- intermetallic Hf4IrPd (P4/mcc), platinum-on-palladium substitution, 1 in 4: LDA density of states within about 0.4 eV of the Fermi level 1.116 states/eV per atom
- niobium silver tin carbide Nb4AgSnC2 (P-6m2), (11-20) surface, 7.9 Å film: TM (remark: doubtful: it includes the strain energy of another functional's geometry) surface energy 2.48 J/m2
- intermetallic LaNiGa (P63/mmc): PBEsol (remark: without LO-TO splitting) highest zone-center phonon 205 cm-1
- ordered Zr0.5Ti0.5Ge0.5Si1.5 (C2221), neutral silicon vacancy (10-fold site), 36-atom cell, from the pure elements: r2SCAN+rVV10 (remark: doubtful: it includes the strain energy of another functional's geometry) formation energy 1.67 eV